Simulation summary

Crystal	System	Functional	Remark	ΔE_rxn (species adsorbed separately) [eV]
RuO3(a) → RuO2(a) + O(a) on the Ru(0001) surface with a preadsorbed iodine density of 5.9 atoms/nm²	1.02 nm² cell	rev-vdW-DF2	this method puts whole depositions too far uphill	-1.13
the reaction SiBr3CH3* → SiBr2CH3* + Br* on Mo(110)	-	rev-vdW-DF2	not checked against measurements	-1.38